Simulation summary

Zr<sub>2</sub>Ag<sub>2</sub>GeSiAs<sub>2</sub> (P-4m2) | r2SCAN | Ge 4p orbital occupancy per atom: 2.8 | mean energy of the filled germanium 4p states measured from the Fermi level: -3.61 eV | Si 3p orbital occupancy per atom: 2.7 | mean energy of the filled silicon 3p states measured from the Fermi level: -3.50 eV | As 4s orbital occupancy per atom: 1.6 | mean energy of the filled arsenic 4s states measured from the Fermi level: -11.75 eV
HfMn2SiC (Cmcm) | r2SCAN | Hf 5d orbital occupancy per atom: 2.9 | Mn 3d orbital occupancy per atom: 5.9 | mean energy of the filled manganese 3d states measured from the Fermi level: -2.48 eV | Si 3p orbital occupancy per atom: 3.1 | mean energy of the filled silicon 3p states measured from the Fermi level: -4.03 eV | C 2p orbital occupancy per atom: 3.4